First-principles data

Q: What does DFT-r2SCAN give for the (21-30) surface of CoPt2Sn3 (space group P63/mmc)?
A: The work function is 4.59 eV.

Task: estimate the DFT-r2SCAN result for the (001) surface of Ir2SnAs4Te (space group Pnnm).
Answer: work function 4.83 eV

Q: What does DFT-r2SCAN give for the (100) surface of Ta2WRe4Al (space group I4/mmm)?
A: The work function is 4.81 eV.

Task: estimate the DFT-r2SCAN result for the (101) surface of Dy5AsS5 (space group C2/m).
Answer: work function 2.96 eV

Q: What does DFT-r2SCAN give for the (101) surface of MnGa4Al (space group I4/mcm)?
A: The work function is 4.04 eV.

Task: estimate the DFT-r2SCAN result for the (114) surface of VCr2 (space group I4/mmm).
Answer: work function 3.80 eV

Task: estimate the DFT-PBEsol result for the (100) surface of Y3GeC (space group Pnma).
Answer: work function 2.65 eV

Task: estimate the r²SCAN+rVV10 result for the (0001) surface of RbLa4InSb2Te2 (space group R-3m).
Answer: work function 1.06 eV

Q: What does DFT-r2SCAN give for the (10-14) surface of Ta2C (space group P63/mmc)?
A: The work function is 3.75 eV.

Q: What does DFT-r2SCAN give for the (11-22) surface of YNi4B (space group P6/mmm) (no spin)?
A: The work function is 3.99 eV.

Task: estimate the DFT-r2SCAN result for the (010) surface of LuY4Co4Al3 (space group Cmcm).
Answer: work function 3.54 eV

Q: What does DFT-r2SCAN give for the (211) surface of B2 VRu?
A: The work function is 4.14 eV.

Task: estimate the DFT-r2SCAN result for the (10-12) surface of ScZr2SnN2 (space group P63/mmc).
Answer: work function 3.43 eV

Q: What does DFT-r2SCAN give for the (100) surface of AcRu2Ge2 (space group Fddd)?
A: The work function is 3.85 eV.

Task: estimate the DFT-r2SCAN result for the (0001) surface of Ca2Pd6Si (space group R-3m).
Answer: work function 4.52 eV

Task: estimate the DFT-r2SCAN result for the (010) surface of LiCaCuSi (space group Pmmn).
Answer: work function 1.90 eV